Simulation summary

Ni₂TiGe in P6₃/mmc by LAK -> density of electronic states g(E) within roughly 0.2 eV on either side of the Fermi level 0.671 states/eV per atom
ScLaNi4 in F-43m by PET-OMat-S (machine-learned potential) -> incompressibility 115 GPa
Al2B2P3As in P3m1, +4.5% shear strain between [0001] and [11-20] by PET-OMat-S (machine-learned potential) -> lowest ω_opt(Γ) (< 0 if imaginary) 61.15 1/cm
ZnPtMg in Pm by PBEsol -> average distance from the Pt site to the atoms in its nearest-neighbour shell 2.773 Å
SnSi₅C₆ in P4̄m2 by PBEsol -> theoretical direct band gap 1.053 eV
Zn2PbO4 in Fd-3m, on the lattice of Ni2PbO4 by r2SCAN (remark: without LO-TO splitting) -> top zone-centre optical mode 663 1/cm
PbOsTaLi in F4̄3m by PET-OMat-S+D3(BJ) (machine-learned potential) -> lowest ω_opt(Γ) (< 0 if imaginary) 140.2 1/cm
Al₃NiZnIrZr₃ in P6̄ by r2SCAN -> calculated density 7.349 g cm⁻³, average nearest-neighbor distance 2.611 Å, unit-cell edge length a 6.730 Å, cell parameter along the c axis 3.864 Å, mean distance between the zinc site and the 9 closest atoms 2.769 Å